Simulation summary

When a Ga atom (bonded to 4 O; 3.58 Å from the defect) (the lower in coupling of 2 such) at an O vacancy (charge +2; the missing O was bonded to 2 Ga and 2 Zn; nearest metals Ga at 2.0 Å, Zn at 2.4 Å, Ga at 2.8 Å, Zn at 2.9 Å and Zn at 3.3 Å) in amorphous In-Ga-Zn-O (In:Ga:Zn = 1:4:1) is calculated with r²SCAN (remark: such values missed their lab check; a learned potential made the glass), the quadrupole coupling C_Q of ⁷¹Ga is 17.1 MHz and the field-gradient asymmetry η is 0.31. We ran LAK on r²SCAN geometries on a Ga atom (bonded to 4 O; 3.01 Å from the defect) at an O vacancy holding two H (charge +2; as one H on metal and a hydroxyl; the missing O was bonded to 3 Ga; nearest metals Ga at 1.8 Å, Ga at 1.9 Å, Ga at 2.3 Å, Ga at 3.0 Å and Ga at 3.7 Å) in amorphous Ga2O3 (remark: such values missed their lab check; a learned potential made the glass) and found that its quadrupole coupling C_Q of ⁷¹Ga is 14.8 MHz. We ran r²SCAN with semicore states on a Ga atom (bonded to 4 O at 1.82 to 1.94 Å) in amorphous In-Ga oxide (In:Ga = 1:5) (defect-free, quenched sample 8) (remark: such values missed their lab check; a learned potential made the glass) and found that its quadrupole coupling C_Q of ⁷¹Ga is 16.2 MHz. When a Ga atom (neighbours O at 1.85, 1.88, 1.92 and 2.19 Å; H at 1.61 Å; nearest metal Ga at 2.86 Å; 1.61 Å from the defect) at an O vacancy holding two H (charge 0; as two H on metals; the missing O was bonded to 2 Ga and 1 Zn; nearest metals Ga at 1.8 Å, Ga at 1.9 Å, Zn at 2.4 Å, Zn at 2.6 Å and Ga at 3.4 Å) in amorphous gallium zinc oxide with an atomic Ga:Zn ratio of 1:1 is calculated with r²SCAN (remark: such values missed their lab check; a learned potential made the glass; includes a lasting rearrangement of the glass), the quadrupole coupling C_Q of ⁷¹Ga is -17.4 MHz and the field-gradient asymmetry η is 0.39.